First-principles data

| crystal | space group | case | theory | remark | highest Γ-point phonon frequency [1/cm] |
|---|---|---|---|---|---|
| C₄H₁₂F₄O₂Se₂Sn₂ | P1̄ | at 1.5 GPa | PET-OMat-S+D3(BJ) (machine-learned potential) | without LO-TO splitting | 3116 |
| TaTi₃SiC₂ | Cmcm | - | PBEsol | without LO-TO splitting | 677 |
| HfH₂Te₂ | C2/m | - | rev-vdW-DF2 | without LO-TO splitting | 4229 |
| Pb₃Cd₃S₂Se₄ | P3̄m1 | - | r2SCAN | without LO-TO splitting | 242 |
| Lu₆Se₅ | C2/m | - | PET-MAD-S 1.6 (machine-learned potential) | without LO-TO splitting | 196 |
| Sc₅Al₃ | I4/mcm | - | PET-OMat-S (machine-learned potential) | without LO-TO splitting | 373 |
| Sc₄AlC₂Pb | P6̄m2 | - | PET-OMAD-S (machine-learned potential) | without LO-TO splitting | 518 |
| Hf3TaBi2As2 | P3m1 | - | PET-OMAD-S (machine-learned potential) | without LO-TO splitting | 266 |
| PbHgZn₂Te₄ | P3m1 | - | PBEsol | without LO-TO splitting | 168 |
| Li2MgPbS4 | I-4 | - | PET-MAD-S 1.6 (machine-learned potential) | without LO-TO splitting | 362 |
| Lu₂GeBr₂ | P3̄m1 | - | PET-OMAD-S+D3(BJ) (machine-learned potential) | without LO-TO splitting | 218 |
| C₃S₈ | P1̄ | - | r²SCAN+D3(BJ) | without LO-TO splitting | 1440 |
| ScInSe₃ | P2₁/m | - | PBEsol | without LO-TO splitting | 278 |
| ScPtCu₂ | P4/mmm | - | HSE06 | without LO-TO splitting | 231 |
| Ti₃Mo₂Cu | P4/mmm | - | PBEsol | without LO-TO splitting | 288 |
| C₈H₄N₂S₂ | P2₁/c | at 2 GPa | r²SCAN+D3(BJ) | without LO-TO splitting | 3239 |
| SiP4Se7 | P-3m1 | - | BEEF-vdW | without LO-TO splitting | 342 |
| FeCo₃Pt₃ | Cm | - | EAM (force field) | without LO-TO splitting | 264 |
| MgPbZn₂Te₄ | Amm2 | - | PET-MAD-S 1.6 (machine-learned potential) | without LO-TO splitting | 259 |
| Li₂InGa₄ | C2/m | - | PET-MAD-S 1.6 (machine-learned potential) | doubtful: it relaxed to a cell whose proportions differ from the given one's by over 8%; without LO-TO splitting | 425 |
| Hf2Pt6C | Fm-3m | - | PET-OMat-S (machine-learned potential) | without LO-TO splitting | 429 |
| Ta₄V₃CrFe₄ | P2/m | - | PET-OMat-S (machine-learned potential) | without LO-TO splitting | 369 |
| MnCoAl | I4mm | - | PBEsol | without LO-TO splitting | 356 |
| Sn₂Zn₃Se₂Te₃ | Imm2 | - | PET-OMAD-S (machine-learned potential) | without LO-TO splitting | 161 |